Computed values

PBEsol run on θ-Al2O3, interstitial Na (Na_i) diffusion, path: the lowest for long-range travel along one line, charge +1 (remark: a rival form or path lies close; not checked against measurements) finished: ΔP_min, lowest principal value of the transition-state elastic dipole tensor less the orientational average of the ground-state one (P > 0 for expansion) = -1.0 eV, intermediate principal value of the saddle-point elastic dipole tensor relative to the orientation-averaged ground state (positive = expansive) = 2.6 eV, largest eigenvalue of ΔP_ij = P_ij(saddle) − ⟨P_ij(ground state)⟩ averaged over orientations (positive for lattice expansion) = 3.5 eV
RPBE run on hcp Ru in P6_3/mmc, migration of the Cu_Ru–V_Ru pair, path: the lowest for long-range travel (remark: the same calculation in PBEsol missed its lab check) finished: ΔP_min, lowest principal value of the transition-state elastic dipole tensor less the orientational average of the ground-state one (P > 0 for expansion) = -1.0 eV, intermediate principal value of the saddle-point elastic dipole tensor relative to the orientation-averaged ground state (positive = expansive) = -0.1 eV, largest eigenvalue of ΔP_ij = P_ij(saddle) − ⟨P_ij(ground state)⟩ averaged over orientations (positive for lattice expansion) = 11.0 eV
HSE06 run on bixbyite In2O3, migration of the Sn_In–V_In pair, path: the lowest for long-range travel, charge -2 (remark: a rival form or path lies close; not checked against measurements) finished: ΔP_min, lowest principal value of the transition-state elastic dipole tensor less the orientational average of the ground-state one (P > 0 for expansion) = -5.0 eV, intermediate principal value of the saddle-point elastic dipole tensor relative to the orientation-averaged ground state (positive = expansive) = 3.7 eV, largest eigenvalue of ΔP_ij = P_ij(saddle) − ⟨P_ij(ground state)⟩ averaged over orientations (positive for lattice expansion) = 7.8 eV
PBEsol run on wurtzite ZnO, migration of the Ni_Zn–V_Zn pair, path: the lowest for long-range travel within one plane, charge -2 (remark: a rival form or path lies close; the supercell may bias an open shell's anisotropy; not checked against measurements) finished: ΔP_min, lowest principal value of the transition-state elastic dipole tensor less the orientational average of the ground-state one (P > 0 for expansion) = -9.4 eV, intermediate principal value of the saddle-point elastic dipole tensor relative to the orientation-averaged ground state (positive = expansive) = -4.0 eV, largest eigenvalue of ΔP_ij = P_ij(saddle) − ⟨P_ij(ground state)⟩ averaged over orientations (positive for lattice expansion) = -2.3 eV
r²SCAN run on rhombohedral LaAlO3, interstitial F (F_i) diffusion, path: the lowest for long-range travel, charge -1 (remark: rough, as the host's stress is far from linear; a rival form or path lies close; depends on the cell's size; not checked against measurements) finished: ΔP_min, lowest principal value of the transition-state elastic dipole tensor less the orientational average of the ground-state one (P > 0 for expansion) = -13.8 eV, intermediate principal value of the saddle-point elastic dipole tensor relative to the orientation-averaged ground state (positive = expansive) = 6.4 eV, largest eigenvalue of ΔP_ij = P_ij(saddle) − ⟨P_ij(ground state)⟩ averaged over orientations (positive for lattice expansion) = 27.3 eV
PBEsol run on wurtzite AlN in P63mc, Ta migration by the interstitial mechanism, path: the lowest for long-range travel within one plane, charge +2 (remark: the supercell may bias an open shell's anisotropy; not checked against measurements) finished: ΔP_min, lowest principal value of the transition-state elastic dipole tensor less the orientational average of the ground-state one (P > 0 for expansion) = -7.3 eV, intermediate principal value of the saddle-point elastic dipole tensor relative to the orientation-averaged ground state (positive = expansive) = -0.9 eV, largest eigenvalue of ΔP_ij = P_ij(saddle) − ⟨P_ij(ground state)⟩ averaged over orientations (positive for lattice expansion) = 7.0 eV
r²SCAN run on beta-Ga2O3 in C2/m, Fe migration by the interstitial mechanism, path: the lowest for long-range travel along one line, charge +2 (remark: a rival form or path lies close; the supercell may bias an open shell's anisotropy; not checked against measurements) finished: ΔP_min, lowest principal value of the transition-state elastic dipole tensor less the orientational average of the ground-state one (P > 0 for expansion) = -11.5 eV, intermediate principal value of the saddle-point elastic dipole tensor relative to the orientation-averaged ground state (positive = expansive) = -8.9 eV, largest eigenvalue of ΔP_ij = P_ij(saddle) − ⟨P_ij(ground state)⟩ averaged over orientations (positive for lattice expansion) = 4.5 eV
RPBE run on Mo in Im-3m, Pd migration by the vacancy mechanism, path: the lowest for long-range travel, on Mo's site, paired with a vacancy of Mo (remark: the same calculation in PBEsol missed its lab check) finished: ΔP_min, lowest principal value of the transition-state elastic dipole tensor less the orientational average of the ground-state one (P > 0 for expansion) = -3.4 eV, intermediate principal value of the saddle-point elastic dipole tensor relative to the orientation-averaged ground state (positive = expansive) = 1.6 eV, largest eigenvalue of ΔP_ij = P_ij(saddle) − ⟨P_ij(ground state)⟩ averaged over orientations (positive for lattice expansion) = 4.0 eV
r²SCAN run on hexagonal GaN, interstitial Ge (Ge_i) diffusion, path: the lowest for long-range travel within one plane, charge +2 (remark: a rival form or path lies close; not checked against measurements) finished: ΔP_min, lowest principal value of the transition-state elastic dipole tensor less the orientational average of the ground-state one (P > 0 for expansion) = -15.8 eV, intermediate principal value of the saddle-point elastic dipole tensor relative to the orientation-averaged ground state (positive = expansive) = 2.2 eV, largest eigenvalue of ΔP_ij = P_ij(saddle) − ⟨P_ij(ground state)⟩ averaged over orientations (positive for lattice expansion) = 15.5 eV
PBEsol run on Al in Fm-3m, interstitial H (H_i) diffusion, path: the lowest for long-range travel (remark: a rival form or path lies close; this method missed its lab check) finished: ΔP_min, lowest principal value of the transition-state elastic dipole tensor less the orientational average of the ground-state one (P > 0 for expansion) = -0.6 eV, intermediate principal value of the saddle-point elastic dipole tensor relative to the orientation-averaged ground state (positive = expansive) = 0.6 eV, largest eigenvalue of ΔP_ij = P_ij(saddle) − ⟨P_ij(ground state)⟩ averaged over orientations (positive for lattice expansion) = 0.6 eV
RPBE run on W in Im-3m, migration of the Si_W–V_W pair, path: the lowest for long-range travel (remark: the same calculation in PBEsol missed its lab check) finished: ΔP_min, lowest principal value of the transition-state elastic dipole tensor less the orientational average of the ground-state one (P > 0 for expansion) = -5.2 eV, intermediate principal value of the saddle-point elastic dipole tensor relative to the orientation-averaged ground state (positive = expansive) = 3.3 eV, largest eigenvalue of ΔP_ij = P_ij(saddle) − ⟨P_ij(ground state)⟩ averaged over orientations (positive for lattice expansion) = 3.4 eV
HSE06 run on 4H-SiC, interstitial Sn (Sn_i) diffusion, path: the lowest for long-range travel within one plane, charge +2 (remark: a rival form or path lies close; not checked against measurements) finished: ΔP_min, lowest principal value of the transition-state elastic dipole tensor less the orientational average of the ground-state one (P > 0 for expansion) = -9.9 eV, intermediate principal value of the saddle-point elastic dipole tensor relative to the orientation-averaged ground state (positive = expansive) = -2.6 eV, largest eigenvalue of ΔP_ij = P_ij(saddle) − ⟨P_ij(ground state)⟩ averaged over orientations (positive for lattice expansion) = 22.0 eV
RPBE run on fcc Ir, migration of the In_Ir–V_Ir pair, path: the lowest for long-range travel (remark: the same calculation in PBEsol missed its lab check) finished: ΔP_min, lowest principal value of the transition-state elastic dipole tensor less the orientational average of the ground-state one (P > 0 for expansion) = -2.6 eV, intermediate principal value of the saddle-point elastic dipole tensor relative to the orientation-averaged ground state (positive = expansive) = 6.0 eV, largest eigenvalue of ΔP_ij = P_ij(saddle) − ⟨P_ij(ground state)⟩ averaged over orientations (positive for lattice expansion) = 19.2 eV
PBEsol run on diamond cubic Si in Fd-3m, interstitial Ar (Ar_i) diffusion, path: the lowest for long-range travel, charge 0 (remark: a rival form or path lies close; the same calculation in r2SCAN missed its lab check) finished: ΔP_min, lowest principal value of the transition-state elastic dipole tensor less the orientational average of the ground-state one (P > 0 for expansion) = -13.9 eV, intermediate principal value of the saddle-point elastic dipole tensor relative to the orientation-averaged ground state (positive = expansive) = 6.5 eV, largest eigenvalue of ΔP_ij = P_ij(saddle) − ⟨P_ij(ground state)⟩ averaged over orientations (positive for lattice expansion) = 6.5 eV
PBEsol run on hcp Co in P6_3/mmc, migration of the Zn_Co–V_Co pair, path: the lowest for long-range travel within one plane (remark: a rival form or path lies close; the same calculation in RPBE missed its lab check) finished: ΔP_min, lowest principal value of the transition-state elastic dipole tensor less the orientational average of the ground-state one (P > 0 for expansion) = -1.6 eV, intermediate principal value of the saddle-point elastic dipole tensor relative to the orientation-averaged ground state (positive = expansive) = -0.7 eV, largest eigenvalue of ΔP_ij = P_ij(saddle) − ⟨P_ij(ground state)⟩ averaged over orientations (positive for lattice expansion) = 8.5 eV
r²SCAN run on zinc-blende GaP in F-43m, migration of the Ge_Ga–V_Ga pair, path: the lowest for long-range travel, charge -2 (remark: not checked against measurements) finished: ΔP_min, lowest principal value of the transition-state elastic dipole tensor less the orientational average of the ground-state one (P > 0 for expansion) = -4.2 eV, intermediate principal value of the saddle-point elastic dipole tensor relative to the orientation-averaged ground state (positive = expansive) = -1.3 eV, largest eigenvalue of ΔP_ij = P_ij(saddle) − ⟨P_ij(ground state)⟩ averaged over orientations (positive for lattice expansion) = 6.0 eV